HSE06 gives a F dopant on an As site in zincblende BAs a most positive stable charge state of 1 e and a lowest stable net charge of -1 e.

optB88-vdW//r2SCAN+rVV10 gives the reaction MoCl5 → MoCl5* (between the inhibitors) at a full inhibitor layer of 1-hexene (bound by BuCHCH2 → C6H11* + ½ H2; 3.4 per nm²) on pristine W(110) (slab cell with a surface area of 1.48 nm²) (remark: not checked against measurements; the adsorbed precursor is ionized, so this holds only at about one per cell; the inhibitors move aside, over an unknown barrier; the top may be a constrained point on the way into the layer) a surface reaction barrier starting from the adsorbed state of 0.87 eV.

transition-state theory on HSE06-D3(BJ)//r2SCAN+rVV10 predicts that the reaction O-H* + MoF6 → O-MoF5* + HF at a full inhibitor layer of bis(dimethylamino)dimethylsilane (bound by SiMe2(NMe2)2 + H* → SiC4H12N* + C2H7N; 1.8 per nm²), less one molecule per cell, on a-Al2O3 (7.2 OH/nm²) (1.11 nm² surface unit cell, gas-phase pressure of 10 Pa) (remark: not checked against measurements; one patch of a glass that a learned potential made; the slab has a lower form; with estimated vibrations) has a log10 of the net rate per site in s⁻¹ at 250 °C, for this reaction in the absence of competing ones of 3.8, a log10 of the net rate per site in s⁻¹ at 400 °C, for this reaction in the absence of competing ones of 2.8 and a log10 of the net rate per site in s⁻¹ at 550 °C, for this reaction in the absence of competing ones of 2.2.

r2SCAN gives substitution of Si by B at the coincidence interface formed by the Si-terminated (111) surface of CoSi2 and the (0001) surface of β-Si3N4 (solute on an Si site, 0.7 Å from the interface, 0.49 nm²/solute, 4:1 matched surface cells, rotated 0°, Si3N4 strained by -1.2%/-1.2%) (remark: not checked against measurements; an idealized interface, with no sites tried inside the Si3N4) a segregation energy relative to a substitutional site in bulk CoSi2 (negative = favorable segregation) of -0.49 eV.

r2SCAN+rVV10 predicts that benzotriazole adsorbed on diamond(100)-(2×1), with one H on each dimer atom (molecular adsorbate, areal density 0.99 nm⁻²) has a net Bader charge of the adsorbate of 0.00 e and a vacuum energy level shift on adsorption of -0.06 eV.

ωB97X-D3(BJ) gives the gas-phase addition of H2O to MoO2I2 to form MoO(OH)2I2 a separation in the product of the hydrogen and oxygen atoms whose bond was cleaved of 4.15 Å, a Mayer bond order of the broken H-O bond in the product of 0.00, a r(Mo–O) for the bond formed in the product of 1.85 Å, a Mayer bond order of the new Mo-O bond in the product of 1.12, a r(H–O) for the bond formed in the product of 0.97 Å and a Mayer bond order of the new H-O bond in the product of 0.94.

r2SCAN predicts that tetragonal (P42/nmc) ZrO2 with La on 3.12% of the cation sites, Gd on 3.12% of the cation sites and compensating vacancies on 1.56% of the O sites (stress-free, one quasi-random Zr30LaGdO63 cell) (remark: the same calculation in r2SCAN+rVV10 missed its lab check) has an energy relative to the polar o-phase (Pca2_1) of 4.5 meV per formula unit.

PBE0-D3(BJ)/SMD//B3LYP-D4 predicts that hydrolysis of the Ge–S bond in the GeS2 cluster model GeH2(OH)-SGeH3 by H2O in aqueous solution (associative reaction in pure water with 3 more waters included explicitly) (remark: this method missed its lab check; rough, as its top isn't a saddle) has a maximum Gibbs energy rise from the reactants or any minimum to a later transition state at 25 °C of 90.9 kJ mol⁻¹ and a log10 of the Eyring rate constant per bond (s⁻¹) in pure water at 25 °C of -3.1.

HSE06 on r2SCAN geometries gives an H atom (neighbours Zn at 1.63 Å (which has 3 O), In at 1.92 Å (5 O), In at 2.40 Å (5 O); nearest O at 2.30 and 2.65 Å) at interstitial H (charge -1; as H on metal; nearest metals Zn at 1.6 Å, In at 1.9 Å, In at 2.4 Å, In at 3.1 Å and In at 3.2 Å) in amorphous oxide with a metal composition of In:Ga:Zn = 4:2:3 (remark: such values missed their lab check, which had only other elements; a learned potential made the glass; usually not the lowest form at this charge; includes a lasting rearrangement of the glass) a nuclear quadrupole coupling constant C_Q of ²H of 0.077 MHz and an electric-field-gradient (EFG) asymmetry η of 0.30.

ωB97M-V/C-PCM//B3LYP-D4 gives H3O⁺-assisted cleavage of the Si–O bond by HF in water for the Si(OSiH3)2(OCH3)-OSiH3 cluster model of SiO2 (3 additional explicit water molecules, 1 M preassociated etchant, associative pathway) (remark: this method missed its lab check) a relative Gibbs energy of the pre-reactive complex (25 °C, separated reactants as zero) of 21.3 kJ mol⁻¹, a ΔG‡(TS1) relative to separated reactants (Si–F formation + 3 H transfers, 25 °C) of 61.5 kJ mol⁻¹, a ΔG(INT1, adduct) at 25 °C relative to separated reactants of 30.4 kJ mol⁻¹, a Gibbs energy ΔG at 25 °C of transition state 2 (2 hydrogen transfers) referenced to infinitely separated reactants of 54.6 kJ mol⁻¹, a second-intermediate free energy referenced to the free reactants (adduct, 25 °C) of 43.2 kJ mol⁻¹ and a ΔG(TS3, Si–O cleavage) vs. separated reactants at 25 °C of 41.3 kJ mol⁻¹.

HSE06-D3(BJ) on r2SCAN+rVV10 geometries gives a monolayer of MoS2 atop a polar Al2Se3 monolayer isostructural with α-In2Se3 (√3×√3 polar layer rotated 30° and strained to the 2×2 MoS2 lattice, octahedrally coordinated side toward the overlayer, polarization away from it) (remark: not checked against measurements) a V(top vacuum) − V(bottom vacuum) of -2.063 V.

r2SCAN on r2SCAN+rVV10 geometries predicts that a surface Mo atom (bonded to H, O and 10 Mo, and to S of the adsorbate; 1.1 Å below the adsorbate-free surface's top heavy atom) beside reacted MeSH (split into CH3S (on Mo) and H (on Mo)) on Mo(110) surface with a 1/2 ML (2×1) oxygen overlayer in threefold sites (surface coverage 0.89 nm⁻²) (remark: other products may be lower) has a ground-state Bader charge of Mo of 0.65 e and a final-state Bader charge of Mo, including the core-hole charge of 0.18 e.

r2SCAN predicts that a Zn atom (bonded to 3 O at 1.89 to 1.96 Å) in amorphous InGaZnO4 with a low mass density of 4.75 g cm⁻³ (melt-quench model no. 2, without defects) (remark: such values missed their lab check; a learned potential made the glass) has a ⁶⁷Zn quadrupole coupling constant (C_Q) of 50.0 MHz and an electric-field-gradient (EFG) asymmetry η of 0.46.

LAK on r2SCAN geometries gives B-doped SiGe (F-43m, 7.3×10²⁰ cm⁻³, 3.12% of Ge sites substituted) (ordered-alloy model without spin-orbit coupling, periodic arrangement of neutral dopant atoms, undoped bulk r2SCAN cell dimensions) (remark: the same calculation in HSE06 missed its lab check) a calculated doping-induced band gap change between the host-like band edges of -0.019 eV.

harmonic transition-state theory on RPBE//rev-vdW-DF2 predicts that the dissociation step *SiF2(CH3)2 → *SiF2CH3 + *CH3 on the (0001) facet of Ru (remark: the reactant is unbound in this method, so this means little) has a 200 °C forward rate constant, log10(k/s⁻¹) of -4.0, a 300 °C forward rate constant, log10(k/s⁻¹) of -1.5 and a 400 °C forward rate constant, log10(k/s⁻¹) of 0.3.

r2SCAN+rVV10 predicts that HI adsorbed on β-Si3N4(0001) with 6.0 NH2 and 6.0 NH per nm² (coverage 0.67 per nm², intact) (remark: not checked against measurements; at best metastable, as a reacted form is lower in r2SCAN+rVV10) has an E_ads (negative for stable adsorption) of -0.27 eV.

r2SCAN+rVV10 predicts that adsorbed H2Se on clean NiAl(110) (molecular adsorbate, areal density 1.08 nm⁻²) (remark: at best metastable, as a reacted form is lower in r2SCAN+rVV10) has a net Bader charge of the adsorbate of 0.10 e and a change in work function on adsorption (ΔΦ) of -0.70 eV.

transition-state theory on r2SCAN+rVV10 predicts that methoxo(methyl)bis(methylcyclopentadienyl)hafnium adsorbed on a full inhibitor layer of butanethiol (bound by BuSH → C4H9S* + ½ H2; 6.1 per nm²), less one molecule per cell, on bare Cu(111) (1.48 nm² cell, gas at 10 Pa) (remark: not checked against measurements; with estimated vibrations) has a log10 of the fractional coverage of physisorbed or chemisorbed intact molecules in equilibrium with the gas at 250 °C, not counting reactions of -9.4.

ωB97M-V/SMD//B3LYP-D4 predicts that the cleavage by aqueous HCl of the Hf–N bond in a Hf(OH)3-NH2 cluster modeling the oxidized surface of hafnium nitride (3 additional explicit water molecules, 1 M preassociated etchant, incoming ligand binds to the metal first) (remark: this method missed its lab check; the metal has fewer neighbors than in many solids, so may react far more easily than its film; the metal may hold too few waters; ωB97M-V's barriers on metals are below measured ones) has a ΔE‡_elec(gas) contribution to ΔG‡ (25 °C) of 10.4 kJ mol⁻¹, a contribution of implicit solvation to the free energy of activation at 25 °C of 57.0 kJ mol⁻¹, a ZPE contribution to ΔG‡ at 25 °C of -2.7 kJ mol⁻¹, a thermal enthalpy correction to ΔG‡ (excluding ZPE) at 25 °C of -0.6 kJ mol⁻¹ and a −TΔS contribution to ΔG‡ at 25 °C of 0.4 kJ mol⁻¹.

r2SCAN + Boltzmann transport with a constant mean free path gives cubic LaRhSi in P2_13, no. 198 (DFT-r2SCAN optimised crystal structure) (remark: this method missed its lab check) an ordinary low-field Hall coefficient R_H at 295 K (negative for electrons) of 10.5 ×10⁻¹⁰ m³/C.

scalar-relativistic r2SCAN predicts that an isolated pair of neutral Sc and I atoms (lowest electronic state found) has a highest occupied one-electron energy level at an internuclear separation of 1.2 Å of -3.27 eV, a highest occupied one-electron energy level at an internuclear separation of 1.3 Å of -3.37 eV, a highest occupied one-electron energy level at an internuclear separation of 1.4 Å of -3.68 eV, a highest occupied one-electron energy level at an internuclear separation of 1.5 Å of -3.32 eV, a highest occupied one-electron energy level at an internuclear separation of 1.6 Å of -2.87 eV and a highest occupied one-electron energy level at an internuclear separation of 1.8 Å of -3.58 eV.

r2SCAN+rVV10 gives m-phase Hf0.5Zr0.5O2 (P21/c) containing gallium at 3.12% and tantalum at 3.12% of all cations (relaxed lattice parameters and positions (zero stress), one Hf15Zr15GaTaO64 SQS, no configurational averaging) a mean Born charge of gallium of 3.69 e, a mean Born charge of hafnium of 5.19 e, a mean Born charge of zirconium of 5.26 e, a mean Born charge of tantalum of 6.22 e and a mean Born charge of oxygen of -2.60 e.

r2SCAN+rVV10 predicts that ClF3/β-Ga2O3(010) (clean surface) (molecular adsorbate, areal density 0.73 nm⁻²) (remark: not checked against measurements; the surface is metastable, as it has a lower form; at best metastable, as a reacted form is lower in r2SCAN+rVV10) has an E_ads (negative for stable adsorption) of -1.34 eV.

r2SCAN + Boltzmann transport with electron-phonon scattering gives V2AlC MAX phase (remark: this method missed its lab check on Hall coefficients for a constant mean free path; so anisotropic that a polycrystal's value can lie far from the mean) an ordinary Hall effect (OHE) coefficient in a weak a-axis magnetic field at 295 K (negative for electrons) of -2.06 ×10⁻¹⁰ m³/C, a weak-field ordinary Hall constant at 295 K for a c-axis field (positive if hole-like) of 0.203 ×10⁻¹⁰ m³/C, a directional mean of the ordinary Hall coefficient for ω_cτ ≪ 1 at 295 K (R_H < 0 for electrons) of -1.30 ×10⁻¹⁰ m³/C and a lattice-scattering-limited Hall mobility at 295 K based on averages over directions of 7.0 cm²/Vs.